{"formula": "reaction SiCl2SiCl3* → SiCl3* + SiCl2* on Si-terminated PtSi(011) (axes b < a < c)", "xc": "harmonic transition-state theory on optB88-vdW//rev-vdW-DF2", "remark": "the same calculation in rev-vdW-DF2 missed its lab check on barriers; the saddle is mainly another motion than the bond's breaking; further bonds break past the saddle", "log10 of the forward rate constant in s⁻¹ (200 °C)": 4.5, "log10 of the forward rate constant in s⁻¹ (300 °C)": 5.9, "log10 of the forward rate constant in s⁻¹ (400 °C)": 6.9, "log10 of the backward rate constant in s⁻¹ (300 °C, per site at unit coverages)": 1.7}
{"formula": "2×1-reconstructed Si0.5Ge0.5(100) surface, one H per dimer atom", "case": "etch step (*Si)GeF3 + HF(g) → *SiH + GeF4(g) (HF breaking the last Ge-Si back bond; once the site has reacted with 2 HF), bonded neighbors of one Ge in the initial state: F (1.72 Å), F (1.74 Å), F (1.74 Å), Si (2.39 Å), lateral cell area 1.22 nm²", "xc": "RPBE//r2SCAN+rVV10", "remark": "not checked against measurements; one random arrangement of the alloy", "adsorption energy before reaction (negative if bound) [eV]": -0.09, "reaction energy (from the separated reactants to the separated products) [eV]": -0.22, "reaction energy (from the separated reactants to the adsorbed products, before desorption) [eV]": 0.05, "desorption energy of the gaseous product [eV]": -0.26}